| compound | symmetry | system | method | remark | result |
|---|---|---|---|---|---|
| U₅O₄S₅ | I4/mmm, #139 | - | r2SCAN meta-GGA | the magnetic order is undecided | maximum local magnetic moment 2.32 μB; magnetisation μ0M 0.53 T; magnitude of the spin polarization at the Fermi level 96 % |
| Na₂Cu(C₃H₂O₃N₃)₄·6H₂O | P1̄, #2 | - | r2SCAN+rVV10 | - | enthalpy of formation -0.86 eV atom⁻¹ |
| Zr₃Al | Pm3̄m, #221 | - | r2SCAN, from the Fermi surface | - | average unscreened plasma frequency 3.69 eV |
| B20 CoSi | - | - | HSE06 hybrid DFT | - | calculated energy band gap 0.00 eV |
| Sc₂MoO₆ | P4₂/mnm, #136 | - | HSE06 hybrid DFT | - | volume 11.6 Å³/atom |
| UCo5 | R-3m | - | r2SCAN meta-GGA | - | magnetic moment per atom 0.82 Bohr magnetons per atom |
| Ti(NO₃)₄ | P2₁/c, #14 | - | r2SCAN+rVV10 | - | bulk modulus 13 GPa |
| Ta₄FeSi | P4/mcc, #124 | (211) face | r2SCAN meta-GGA | on (211), with the saddle 0.93 eV below the gas | ΔE‡_diss from H₂O(g) (r²SCAN) 0.00 eV |
| Ca₂Mg₂As₂O | I4/mmm, #139 | - | r2SCAN+rVV10 | - | shear modulus of elasticity 56 GPa; elastic modulus 134 GPa |
| NdGa3 | P63/mmc | - | r2SCAN meta-GGA | - | shear modulus of elasticity 47 GPa; elastic modulus 115 GPa |
| MnIr₂ | Cmcm, #63 | - | r2SCAN meta-GGA | - | maximum local magnetic moment 3.35 μB; magnetisation μ0M 0.00 T; magnitude of the spin polarization at the Fermi level 0.00 %; energy by which FM order is favored over the best competing order -144 meV per magnetic atom |
| TaCuGa₂ | P4/mmm, #123 | - | r2SCAN with the RPA's correction | - | RPA-corrected mean E_vac for a set of vacancies 1.01 eV |
| Fe8VO4(PO4)7 | P1 | - | r2SCAN+U | - | shear modulus of elasticity 12 GPa; elastic modulus 21 GPa |
| MgHf₄N₅ | I4/m, #87 | - | r2SCAN meta-GGA | - | bulk modulus 258 GPa |
| Sr₆Bi₃O₂ | I4/mmm, #139 | - | r2SCAN+rVV10 | - | shear modulus of elasticity 18 GPa; elastic modulus 48 GPa |
| HfTiN₂ | P4/mmm, #123 | (110) face | the study of adsorption in BEEF-vdW (on RPBE's structures) | - | Bayesian error estimate σ for the adsorption energy of hydrogen (BEEF-vdW) 0.24 eV |